Simulation summary

Formula & Space group & Case & Theory & Remark & Result \\
\hline
TiSiO4 & No. 82 & - & PBEsol & - & mean atomic volume 20.6 Å³/atom \\
CSi7 & No. 38 & -0.5% [010] uniaxial strain & PBEsol & - & D(E) averaged from about 0.2 eV below to about 0.2 eV above EF 0.108 states/eV per atom; E_strain 0.237 meV/atom; σ_uniaxial (tensile > 0) -0.893 GPa \\
B2 TiCo & - & -2.25% [111] uniaxial strain & SCAN & doubtful & D(E) averaged from about 0.2 eV below to about 0.2 eV above EF 1.423 states/eV per atom; ⟨vF⟩ 3.051 10⁵ m/s \\
ordered ZnS0.5Se0.5 & No. 156 & -1% [11-20] uniaxial strain & PBE & without LO-TO splitting & top zone-centre optical mode 286 1/cm \\